{"formula": "SiH3N(CH3)2/iPr-amd-covered CoSi2(111) (Si-terminated, 1.3 iPr-amd/nm²)", "case": "1.49 nm² cell, iPr-amd: N,N'-diisopropylacetamidinate", "xc": "rev-vdW-DF2", "remark": "it may split as it lands", "shortest N-Si distance (adsorbate N, surface Si) [Å]": 2.13, "r_max(C–N), adsorbate-internal bonds [Å]": 1.49, "N–Si bond length in the adsorbate [Å]": 1.81, "r_max(Si–H), adsorbate-internal bonds [Å]": 1.50}